| compound | space group | system | method | D(E) averaged from about 0.4 eV below to about 0.4 eV above EF [states/eV per atom] |
|---|---|---|---|---|
| Sc5Bi3S | P63/mcm | W substituting for Bi, 5.56% W | r2SCAN | 0.707 |